## alpha-quartz SiO2 (space group P3221), interstitial B atom (B_i), total magnetization (μB): 0 for q = +1, 1 for q = 0, metastable minimum for q = 0
DD-r²SCAN results
remark: one charge is never the lowest (negative U)
mass-weighted displacement ΔQ between the charge states (+1/0): 5.40 amu^½ Å
largest displacement of an atom between the charge states (+1/0): 0.40 Å

## near-interface Si vacancy in HfSiO4/Si(001), 0.4 Å into the Si from interface 1, the upper (001) face of Si against HfSiO4, at a site bonded to 2 O + 2 Si
HSE06 results
remark: one site in one model; one charge is only metastable; includes a wider rearrangement of the stack; not converged with the cell's size; this method missed its lab check; includes rebonding
mass-weighted displacement ΔQ between the charge states (0/-2): 20.5 amu^½ Å

## Ge, substitutional Pd impurity (Pd_Ge), total magnetization (μB): 1 for q = -1, 0 for q = -2
HSE06 results
remark: the spin is unsure
mass-weighted displacement ΔQ between the charge states (-1/-2): 3.98 amu^½ Å
largest displacement of an atom between the charge states (-1/-2): 0.22 Å

## O_i near the a-Al2O3/a-InGa3Zn2O8 interface, a-Al2O3 side, 2.4 Å from interface 1, nearest neighbors 3 Al and 1 O (q = 0), 4 Al (q = -2)
HSE06 results
remark: one site in one model; this method missed its lab check; includes rebonding
mass-weighted displacement ΔQ between the charge states (0/-2): 18.2 amu^½ Å

## In1 P1, In on the P site (In_P), total magnetization (μB): 0 for q = +4, 1 for q = +3
r²SCAN results
remark: one charge is never the lowest (negative U); one charge would lose its carrier to a band
mass-weighted displacement ΔQ between the charge states (+4/+3): 17.81 amu^½ Å
largest displacement of an atom between the charge states (+4/+3): 1.61 Å

## O_i in the interface region of Al2O3 on Ga-terminated GaAs(001), 0.5 Å into the GaAs from interface 2, the lower cation-terminated (001) face of GaAs against Al2O3, bonded to 1 As + 1 Ga at charge 0, bonded to 1 Al + 2 Ga at charge -2
HSE06 results
remark: one site in one model; its depth differs with its charge; this method missed its lab check; includes rebonding
mass-weighted displacement ΔQ between the charge states (0/-2): 16.0 amu^½ Å

## monoclinic ZrO2 (space group P21/c), vanadium (V, which isn't a vacancy) on Zr's site, net spin 1 μB at charge 0 and 2 μB at charge -1
r²SCAN results
mass-weighted displacement ΔQ between the charge states (0/-1): 1.81 amu^½ Å
largest displacement of an atom between the charge states (0/-1): 0.14 Å

## 4H-SiC (space group P63mc), Sc on Si's site next to vanadium (V, which isn't a vacancy) on Si's site, on the quasi-cubic site of Si and the quasi-cubic site of Si, net spin 1 μB at charge -1 and 2 μB at charge -2
DD-r²SCAN results
remark: the pair isn't bound at some charges
mass-weighted displacement ΔQ between the charge states (-1/-2): 0.73 amu^½ Å
largest displacement of an atom between the charge states (-1/-2): 0.12 Å

## Si, C–Pt complex (C_i–Pt_Si), total magnetization (μB): 1 for q = +1, 0 for q = 0, metastable minimum for q = +1
r²SCAN results
remark: the same atoms are lower as another defect; the spin is unsure
mass-weighted displacement ΔQ between the charge states (+1/0): 1.21 amu^½ Å
largest displacement of an atom between the charge states (+1/0): 0.09 Å

## interstitial H near the interface of monoclinic ZrO2(001) on amorphous SiO2, 0.4 Å into the amorphous SiO2 from interface 1, bonded to 1 O at charge +1, bonded to 2 Zr at charge -1
HSE06 results
remark: one site in one model; its depth differs with its charge; this method missed its lab check; includes rebonding
mass-weighted displacement ΔQ between the charge states (+1/-1): 6.3 amu^½ Å

## ceria (CeO2) (space group Fm-3m), missing O atom (v_O), total magnetization (μB): 0 for q = +2, 1 for q = +1
r²SCAN results
remark: depends on the cell's size
mass-weighted displacement ΔQ between the charge states (+2/+1): 0.09 amu^½ Å
largest displacement of an atom between the charge states (+2/+1): 0.01 Å

## wurtzite AlN (space group P63mc), Re on Al's site, net spin 1 μB at charge -1 and 0 μB at charge -2, in a metastable form at charge -1
HISS results
remark: a lower electronic state was found
mass-weighted displacement ΔQ between the charge states (-1/-2): 3.15 amu^½ Å
largest displacement of an atom between the charge states (-1/-2): 0.21 Å

## zinc-blende BAs, Ti at the B position (Ti_B), total magnetization (μB): 1 for q = 0, 2 for q = -1
HISS results
mass-weighted displacement ΔQ between the charge states (0/-1): 0.55 amu^½ Å
largest displacement of an atom between the charge states (0/-1): 0.02 Å

## HfZrO4 (space group Pc), Ge on Hf's site, net spin 1 μB at charge +1 and 0 μB at charge 0
r²SCAN results
mass-weighted displacement ΔQ between the charge states (+1/0): 2.86 amu^½ Å
largest displacement of an atom between the charge states (+1/0): 0.19 Å

## O_i in the interfacial region of Al2O3 on Si(001), 1.9 Å into the Si from interface 2, lower (001) face of Si against Al2O3, bonded to 2 Si at charge 0 and to 2 Si at charge -2
HSE06 results
remark: one site in one model; a metastable level; includes a wider rearrangement of the stack; its rebonding leaves an atom further out short of a bond; not converged with the cell's size; its depth differs with its charge; this method missed its lab check
mass-weighted displacement ΔQ between the charge states (-1/-2): 3.0 amu^½ Å

## Mg1 O1, C at the O position (C_O), total magnetization (μB): 3 for q = +1, 2 for q = 0
HSE06 results
mass-weighted displacement ΔQ between the charge states (+1/0): 1.40 amu^½ Å
largest displacement of an atom between the charge states (+1/0): 0.09 Å

## cubic Sc2O3, F at the O position (F_O), total magnetization (μB): 1 for q = 0, 0 for q = -1
DD-r²SCAN results
mass-weighted displacement ΔQ between the charge states (0/-1): 1.85 amu^½ Å
largest displacement of an atom between the charge states (0/-1): 0.13 Å

## β-Si3N4 (space group P63/m), C on Si's site next to C on Si's site, net spin 1 μB at charge +1 and 0 μB at charge 0, in a metastable form at charge 0
HSE06 results
remark: the pair isn't bound at some charges
mass-weighted displacement ΔQ between the charge states (+1/0): 1.00 amu^½ Å
largest displacement of an atom between the charge states (+1/0): 0.14 Å

## monoclinic HfO2 (space group P21/c), interstitial Fe, net spin 3 μB at charge +1 and 2 μB at charge 0
DD-r²SCAN results
mass-weighted displacement ΔQ between the charge states (+1/0): 7.51 amu^½ Å
largest displacement of an atom between the charge states (+1/0): 0.89 Å

## Ga1 N1, Mn–Ca complex (Mn_Ga–Ca_Ga), total magnetization (μB): 3 for q = 0, 4 for q = -1
HSE06 results
mass-weighted displacement ΔQ between the charge states (0/-1): 1.24 amu^½ Å
largest displacement of an atom between the charge states (0/-1): 0.14 Å

## zinc-blende SiGe (space group F-43m), interstitial H next to interstitial O, an ordered alloy, net spin 1 μB at charge 0 and 0 μB at charge -1
DD-r²SCAN results
remark: one charge is never the lowest (negative U)
mass-weighted displacement ΔQ between the charge states (0/-1): 3.62 amu^½ Å
largest displacement of an atom between the charge states (0/-1): 0.34 Å

## interstitially incorporated H close to where an amorphous HfO2 film meets a single layer of MoS2, host a-HfO2, depth from interface 1: 0.2 Å, bonded neighbors: 1 O at q = +1, 1 Hf at q = -1
HSE06+D3(BJ) results
remark: one site in one model; one charge is only metastable; this method missed its lab check; includes rebonding
mass-weighted displacement ΔQ between the charge states (+1/-1): 9.8 amu^½ Å

## interstitially incorporated H close to where an amorphous SiO2 film meets a single layer of MoS2, host a-SiO2, depth from interface 2: 7.7 Å, bonded neighbors: 1 O at q = +1, 1 Si at q = -1
HSE06+D3(BJ) results
remark: one site in one model; a metastable level; this method missed its lab check; includes rebonding
mass-weighted displacement ΔQ between the charge states (0/-1): 7.9 amu^½ Å

## c-boron nitride, Cu-for-B substitution, net spin 2 μB at charge 0 and 1 μB at charge -1, in a metastable form at charge 0
r²SCAN results
mass-weighted displacement ΔQ between the charge states (0/-1): 0.76 amu^½ Å
largest displacement of an atom between the charge states (0/-1): 0.07 Å

## Hf1 O4 Si1 (space group I41/amd), Si on the Hf site (Si_Hf), total magnetization (μB): 2 for q = +2, 1 for q = +1
HSE06 results
remark: the same atoms are lower as another defect
mass-weighted displacement ΔQ between the charge states (+2/+1): 2.57 amu^½ Å
largest displacement of an atom between the charge states (+2/+1): 0.16 Å

## rutile SnO2 (space group P42/mnm), missing O atom (v_O), total magnetization (μB): 1 for q = +1, 0 for q = 0
DD-r²SCAN results
mass-weighted displacement ΔQ between the charge states (+1/0): 3.43 amu^½ Å
largest displacement of an atom between the charge states (+1/0): 0.16 Å

## tetragonal SrTiO3, Cd at the Ti position (Cd_Ti), total magnetization (μB): 1 for q = +1, 0 for q = 0, metastable minimum for q = 0
HISS results
remark: depends on the cell's size; may include a distortion of the host itself
mass-weighted displacement ΔQ between the charge states (+1/0): 3.55 amu^½ Å
largest displacement of an atom between the charge states (+1/0): 0.41 Å

## β-Ga2O3 (space group C2/m), Na at the Ga position (Na_Ga), Ga site in a shell of 6 O, mean radius 2.00 Å, charge states +2 and +1 with net moments of 2 μB and 1 μB respectively
r²SCAN results
remark: one charge would lose its carrier to a band
mass-weighted displacement ΔQ between the charge states (+2/+1): 1.97 amu^½ Å
largest displacement of an atom between the charge states (+2/+1): 0.16 Å

## Al vacancy close to the SiO2/Al0.25Ga0.75N interface for the two polar orientations of Al0.25Ga0.75N, 0.6 Å into the Al0.25Ga0.75N from interface 1, the metal face, (0001), of Al0.25Ga0.75N against SiO2, at a site bonded to 3 N + 1 O
HSE06 results
remark: one site in one model; includes a wider rearrangement of the stack; this method missed its lab check; includes rebonding
mass-weighted displacement ΔQ between the charge states (+2/-1): 21.4 amu^½ Å

## Ga1 Sb1, missing Sb atom (v_Sb), total magnetization (μB): 1 for q = 0, 0 for q = -1
HSE06 results
remark: one charge is never the lowest (negative U); the same atoms are lower as another defect
mass-weighted displacement ΔQ between the charge states (0/-1): 18.00 amu^½ Å
largest displacement of an atom between the charge states (0/-1): 1.11 Å

## interstitial O near the interface of Si2N2O on Si(001), 0.6 Å into the Si from interface 2, bonded to 2 Si at charge 0, bonded to 2 Si at charge -2
HSE06 results
remark: one site in one model; one charge is only metastable; its rebonding leaves an atom further out short of a bond; the defect moves or rebonds away from this site; this method missed its lab check; includes rebonding
mass-weighted displacement ΔQ between the charge states (0/-2): 20.4 amu^½ Å

## diamond (C), H–C complex (H_i–C_i), total magnetization (μB): 0 for q = +1, 1 for q = 0
r²SCAN results
mass-weighted displacement ΔQ between the charge states (+1/0): 0.33 amu^½ Å
largest displacement of an atom between the charge states (+1/0): 0.03 Å